Computed values

r2SCAN+rVV10 predicts that Ba2NF(10-14) [R-3m] covered by Zr2InN(0001) [P63/mmc] has a minimum interfacial distance of 2.04 angstrom and an interface dipole Δ of 3.46 eV. r2SCAN+rVV10 gives RbSmS2(0001) [R-3m] covered by Nb2Se(001) [C2/m] a minimum interfacial distance of 3.28 angstrom and an interface dipole Δ of 1.65 eV.